{"compound": "substitutional nitrogen impurity (N_O) in amorphous InGaZnO4", "system": "where the host O had one 1.83 Å bond to Ga and two bonds to Zn of 1.93 and 1.96 Å", "method": "HISS", "remark": "a learned potential made the glass; not checked against measurements, and a related check on crystals missed; a single hole may be bound too weakly; one site in one model; includes a lasting rearrangement of the glass", "correlation energy U including structural relaxation [eV]": 1.27}
{"compound": "SiOCH model surface of methylated a-SiO2 (2.8 Si-CH3/nm², 1.4 OH/nm²)", "system": "reaction OH* + Hacac → acac* + H2O (Hacac = acetylacetone (enol)), in-plane cell area 1.45 nm², pressure of the gas 10 Pa", "method": "transition-state theory on ωB97M-V//r2SCAN+rVV10", "remark": "r2SCAN+rVV10 missed its lab check on sticking probabilities; a higher saddle may lie on the way; a lower path may exist; one patch of a glass that a learned potential made; the slab may have a lower form", "log10(net TOF / s⁻¹) at 150 °C, without competing reactions": -7.2, "log10(net TOF / s⁻¹) at 250 °C, without competing reactions": -6.1, "log10(net TOF / s⁻¹) at 350 °C, without competing reactions": -5.3, "log10(net TOF / s⁻¹) at 450 °C, without competing reactions": -4.7}